1. LaAs<sub>2</sub>P (#6): PET-OMat-S (machine-learned potential) lowest optical phonon frequency at Γ (imaginary shown as negative) 66.45 cm^-1
2. NbW<sub>3</sub>Se<sub>7</sub>Te (#156): rVV10 lowest optical phonon frequency at Γ (imaginary shown as negative) 13.72 cm^-1
3. Ba3Au2Hg2As4 (P-3m1): r2SCAN meta-GGA lowest optical phonon frequency at Γ (imaginary shown as negative) 23.11 cm^-1
4. Ga<sub>5</sub>PBi<sub>2</sub>Sb<sub>2</sub> (#160): r2SCAN meta-GGA lowest optical phonon frequency at Γ (imaginary shown as negative) 27.65 cm^-1
5. PtAl<sub>5</sub> (#164), on the lattice of NiAl5: DFT (PBEsol) lowest optical phonon frequency at Γ (imaginary shown as negative) 76.56 cm^-1
6. B<sub>2</sub>NP (#122): PET-OMAD-S (machine-learned potential) lowest optical phonon frequency at Γ (imaginary shown as negative) 384.9 cm^-1, lattice thermal conductivity (κ<sub>xx</sub> + κ<sub>yy</sub> + κ<sub>zz</sub>)/3 at 300 K 201.5 W m⁻¹ K⁻¹, κ<sub>lat</sub> ⊥ c at 300 K 213.9 W m⁻¹ K⁻¹, lattice thermal conductivity κ<sub>L</sub> along c at 300 K 176.8 W m⁻¹ K⁻¹, κ<sub>l</sub>,avg (300 K, no isotope scattering) 215.9 W m⁻¹ K⁻¹
7. SrAuZn<sub>2</sub>Ga (#44): PET-MAD-S 1.6 (machine-learned potential) lowest optical phonon frequency at Γ (imaginary shown as negative) 56.22 cm^-1
8. TiAgF<sub>6</sub> (#2), +1% biaxial strain in the (001) plane: MACE-MPA-0 (machine-learned potential) lowest optical phonon frequency at Γ (imaginary shown as negative) 40.11 cm^-1
9. Mg<sub>2</sub>Cu<sub>3</sub>Ge (#166): DFT (PBEsol) lowest optical phonon frequency at Γ (imaginary shown as negative) 97.52 cm^-1, ρ<sub>ph</sub>(300 K) in the ab plane 8.557 μΩ cm, phonon resistivity ρ<sub>ph</sub> parallel to c at T = 300 K 7.430 μΩ cm, total EPC strength λ 0.267, mean free path of electrons at 300 K 16.09 nm
10. MgLa2GeO6 (R-3), at 20 GPa: PBE0 lowest optical phonon frequency at Γ (imaginary shown as negative) 45.90 cm^-1
11. Nb<sub>2</sub>TiMo (#12): HSE06 hybrid DFT lowest optical phonon frequency at Γ (imaginary shown as negative) 114.3 cm^-1
12. Ag<sub>5</sub>Sn (#5), -1% biaxial strain in the (100) plane: DFT (PBEsol) lowest optical phonon frequency at Γ (imaginary shown as negative) 68.54 cm^-1